amorphous SiO2 with 4.1 F per nm², C atom (bonded to H, C and N; one of 2 alike) of intact adsorbed imidazole, coverage 0.69 per nm²
functional: PBEsol ΔSCF on r2SCAN+rVV10 geometries
remark: its lab check passed, but had no case like this; one small patch, and a learned potential made the glass; the surface is metastable, as it has a lower form
C 1s core ionization energy (relative to the vacuum level of the surface with no adsorbate, calibrated using one experimental peak): 292.16 eV